rearranged form of bare monoclinic HfO2(001), then modified (added HCl: 5.7 per nm²), recoil ejection of HfCl from the surface, HfCl pushed outward along the surface normal as a whole, 5 Hf-O and 1 Hf-Cl bonds to the substrate, Hf 2.21 Å under the highest atom, 1.06 nm² surface cell, 0 K by r2SCAN molecular dynamics (remark: not checked against measurements) -> estimated final outward KE of escaped HfCl2(OH)2 following a recoil of 17.34 eV 4.64 eV, estimated final outward KE of escaped HfCl2(OH)2 following a recoil of 28.9 eV 16.04 eV